DFT results

[HSE06] α-Al2O3 [R-3c], magnesium–calcium complex (Mg(Al)–Ca(Al)), charge -1, spin 1/2, about C1 symmetry, nucleus: Mg with 6 O at 1.91 to 2.21 Å, part of the defect, 1.99 Å from the atom with the most spin: ²⁵Mg NQCC = 7.25 MHz, η = 0.88, atomic spin population (Voronoi partitioning) = -0.004 electrons, s-orbital spin population in the atom's PAW sphere = -0.002 electrons, p-orbital spin population in the atom's PAW sphere = -0.002 electrons